Compound; Symmetry; Case; Method; Remark; Specific surface energy [J/m²]
LaSbTe; P4/nmm; (100) surface, 6.5 Å film; PBE; doubtful: it includes the strain energy of another functional's geometry; 0.89
orthorhombic In2B; Pnnm; (001) surface, 3.8 Å thick film; PBE; -; 0.52
chalcopyrite InCuSe2; I-42d; (110) surface, 8.3 Å thick film; PET-OMat-S (machine-learned potential); -; 0.32
orthorhombic Al3As2Sb; Imm2; (010) surface, 18.6 Å thick film; PET-OMat-S (machine-learned potential); -; 0.71
antiferrodistortive TiSrO3; -; (100) surface, 5.5 Å thick film; PBEsol; -; 0.99
trigonal GaCaGeH; P3m1; (11-20) surface, 6.2 Å thick film; LDA; doubtful: it includes the strain energy of another functional's geometry; 1.03
HfO2; P42/nmc; (100) surface, 14.4 Å film; MACE-MPA-0 (machine-learned potential); -; 1.00
tetragonal NaC; I41/acd; (110) surface, 11.9 Å thick film; PBEsol; -; 0.46
orthorhombic Al2In3As2Sb3; Imm2; (100) surface, 6.7 Å thick film; PET-MAD-S 1.6 (machine-learned potential); -; 0.59
trigonal AlInAsSb; P3m1; (11-20) surface, 8.5 Å thick film; SevenNet-0 (machine-learned potential); -; 0.28
epsilon-Ti2N; -; (100) surface, 7.4 Å thick film; SevenNet-0 (machine-learned potential); -; 2.44
tetragonal ZnPtY2; P4/mmm; (110) surface, 5.0 Å thick film; r2SCAN; -; 1.14
orthorhombic NiCoFe; Imm2; (100) surface, 4.9 Å thick film; PBE; -; 2.29
orthorhombic VTa2Si6; C222; (001) surface, 13.0 Å thick film; PET-MAD-S 1.6 (machine-learned potential); -; 2.37
MgZnO2; P4/mmm; (110) surface, 4.3 Å film; PBEsol+U; doubtful: it includes the strain energy of another functional's geometry; 1.06
delta′-NbN; P63/mmc; (10-10) surface, 7.7 Å thick film; PBE; -; 2.17
L12 Fe3Ga; Pm-3m; (111) surface, 4.2 Å film; LDA; doubtful; 2.29
trigonal NiPdCo; P3m1; (11-20) surface, 6.6 Å thick film; PBE; -; 1.74
beta-Ga2O3; -; (110) surface, 9.0 Å thick film; PBEsol; doubtful: it includes the strain energy of another functional's geometry; 1.61
monoclinic AlGaO3; -; (100) surface, 17.5 Å thick film; PBEsol; -; 0.78
ZrTiO4; P2/c; (001) surface, 10.2 Å film; PET-OMat-S (machine-learned potential); -; 0.97
InN; -; (10-10) surface, 9.2 Å thick film; PET-OMAD-S (machine-learned potential); -; 1.32
trigonal Ge3SSeTe; P3m1; (11-20) surface, 7.9 Å thick film; PBEsol; doubtful: the cells may differ in a second way, such as a distortion that only some of them made, so their differences needn't come from the stated change; 0.29
monoclinic InSc4N5; C2/m; (100) surface, 13.8 Å thick film; MACE-MPA-0+D3(BJ) (machine-learned potential); -; 3.43